According to PET-MAD-S 1.6 (machine-learned potential), Zn-site Ag in defect chalcopyrite ZnGa₂Se₄ (1 out of 5) has a substitution energy of 1.68 eV. At the DFT (r2SCAN) level, a (010)-oriented ZrTiPt₂Si₂ surface (space group Pmc2₁, orthorhombic) (22.3 Å thin film) shows a surface energy γ of 2.37 J/m2.